Computed values

We ran B3LYP-D4/C-PCM with 12 explicit outer waters on Ce(C$_3$H$_3$O$_4$)(OH)(H$_2$O)$_6$²⁺ (aq) (square antiprismatic, singlet, ligand bound by 1 carboxyl O, protonated at carboxyl O; ligand, in any protonation state: malonate) and found that its mean cerium–carboxyl oxygen bond length is 2.309 Å, its mean bond length ⟨Ce–OH⟩ is 2.057 Å, its mean Ce–O(aqua) distance is 2.508 Å, its number of H-bonds donated by the solute to the outer waters is 10 and its no. of H-bonds accepted from outer H₂O is 1.

We ran B3LYP-D4/C-PCM with 12 explicit outer waters on Ce(C$_2$H$_4$NO$_2$)(H$_2$O)$_7$²⁺ (aq) (tricapped trigonal prismatic, doublet, ligand bound by 2 carboxyl O; ligand, in any protonation state: glycinate) and found that its mean cerium–carboxyl oxygen bond length is 2.633 Å, its mean Ce–O(aqua) distance is 2.594 Å, its number of H-bonds donated by the solute to the outer waters is 13 and its no. of H-bonds accepted from outer H₂O is 6.